Calculated properties

At the transition-state theory on r2SCAN+rVV10 level, bis(cyclopentadienyl)ruthenium adsorbed on a full inhibitor layer of (dimethylamino)trimethylsilane (bound by SiMe3(NMe2) + H* → SiC3H9* + C2H7N; 0.7 per nm²) on SiOCH, modeled as methylated amorphous SiO2 with 2.8 Si-CH3 and 1.4 OH per nm² (10 Pa gas pressure, 1.45 nm² cell) (remark: not checked against measurements; one patch of a glass that a learned potential made; the slab may have a lower form; with estimated vibrations) shows a log10 of the equilibrium fractional coverage by the intact molecule at 250 °C, ignoring reactions of -7.3.

According to rev-vdW-DF2, ring-closed C(CH(CH3)2)CH2CH2CH(CH3)CH2CH2 adsorbed on ruthenium (0001) (remark: some starts fell apart, so it may be short-lived) has a closest C(ads)–Ru(surf) contact of 2.26 angstrom, a closest H(ads)–Ru(surf) contact of 1.92 angstrom, a longest carbon-carbon bond length in the adsorbate of 1.55 angstrom and an intramolecular C–H bond length of the adsorbed species of 1.15 angstrom.

At the rev-vdW-DF2 level, an adlayer of MoCp on Si-terminated Mo3Si(110) (slab area 2.03 × 10⁻¹⁴ cm² per cell) (remark: not checked against measurements; lies above a mixture of thinner and denser layers in rev-vdW-DF2) shows an E_f per adsorbate at 2.5 nm⁻² (average, referenced to Mo(s), CH4(g) and H2(g)) of 4.53 eV.

According to LAK on r2SCAN geometries, an O atom (bonded to 4 In; 2.76 Å from the defect) at interstitial H (charge -1; as a hydroxyl; nearest metals In at 2.4 Å, In at 2.5 Å, In at 2.6 Å, In at 2.8 Å and In at 3.1 Å) in In2O3 with an amorphous structure (remark: such values missed their lab check; a learned potential made the glass; the structure isn't a minimum in HSE06; metals trap two of the electrons, and in HSE06 such forms are almost never as stable as charge +1; includes a lasting rearrangement of the glass) has a ¹⁷O quadrupolar coupling constant C_Q of 5.22 MHz.

According to ωB97M-V//PBE0-D3(BJ) in PySCF, the gas-phase reaction dmbd → CH3C(CH2)C(CH2)CH2 + H (dmbd: 2,3-dimethylbutadiene) (remark: not checked against measurements) has a reaction enthalpy Δ_rH at T = 298 K of 378.0 kJ mol⁻¹.

At the CCSD(T)//PBE0-D3(BJ) level, the gas-phase reaction Al(CH3CH(CH2)CH3)2(Me-amd) → Al(CH3CH(CH2)CH2)(Me-amd) + CH3CH(CH3)CH3 (Me-amd: N,N'-dimethylacetamidinate) (remark: the same calculation in ωB97M-V missed its lab check on main-group barriers) shows an activation enthalpy ΔH‡ at 298 K, one step of 246.0 kJ mol⁻¹.

According to r2SCAN-D4/SMD//B3LYP-D4, the aqueous cleavage of the Si-O bond of Si(CH3)2(OSi(CH3)3)-OSi(CH3)3 by acid hydrolysis with H3O⁺ (extra explicit H2O: 3, etchant: 1 mol/L, pathway: direct, no adduct) (remark: this method missed its lab check; the change with temperature is unreliable; the vibrations don't confirm a saddle; probably too high, as the hydronium must stay beside the bond) has a decadic logarithm of the Eyring–Polanyi rate per bond in s⁻¹ at 80 °C with etchant at 1 mol dm⁻³ of -2.3 and a decadic logarithm of the Eyring–Polanyi rate per bond in s⁻¹ at 160 °C with etchant at 1 mol dm⁻³ of -1.3.

At the HSE06 level, Ge on P's site in zinc-blende InP (F-43m) (in its lowest form at each charge) shows a P_min (q = 0), lowest principal value of the elastic dipole tensor P_ij (P > 0 for expansion) of 0.0 eV, an intermediate eigenvalue of the elastic dipole tensor in charge state 0 (positive for lattice expansion) of 5.1 eV and an elastic dipole tensor, max. principal value (q = 0, > 0 for expansion) of 5.1 eV.

According to r2SCAN+rVV10, wurtzite AlN with Hf on 6.25% of the cation sites and compensating vacancies on 2.08% of the cation sites ((0001) film at +2% biaxial strain, one quasi-random Al44Hf3N48 cell) has an Al effective coordination number of 4.0, an average length of bonds to Al of 1.910 angstrom, a Hf effective coordination number of 4.2, an average length of bonds to Hf of 2.063 angstrom, a N effective coordination number of 3.9 and an average length of bonds to N of 1.916 angstrom.

At the ωB97M-V//ωB97X-D3(BJ) level, gaseous IrCl2Br2⁻ (triplet, anion of: dibromodichloroiridium) (remark: the singlet is spin-contaminated, so the true gap is probably about twice this) shows a singlet–triplet electronic energy gap (E_S − E_T) of 0.29 eV.

At the RPBE ΔSCF on r2SCAN+rVV10 geometries level, a C atom (in C8H10O2Ru; bonded to 2 H, C and Ru; one of 2 alike) of the adsorbed product of the step Ru(dmbd)(CO)3 → Ru(dmbd)(CO)2* + CO* (dmbd = 2,3-dimethylbutadiene) on clean Pt(111) (at a coverage of 0.94/nm²) (remark: its lab check passed, but had no case like this; the program warned about the relaxation's electronic state; the product may have lower forms) shows a C 1s BE (vs. E_F, one-point calibration to experiment) of 283.36 eV.

At the ωB97M-V/SMD//B3LYP-D4 with no outer waters and a literature proton hydration energy level, the aqueous equilibrium [ZrCl3(OH)(H2O)2] + Cl⁻ + H⁺ ⇌ [ZrCl4(H2O)2] + H2O (remark: not checked against measurements, and ωB97M-V/SMD's mean absolute error on binding constants is 8.1 log units) shows a base-10 logarithm of the equilibrium constant at 25 °C of 0.9 and a Δ_rG° at 25 °C of -5.3 kJ mol⁻¹.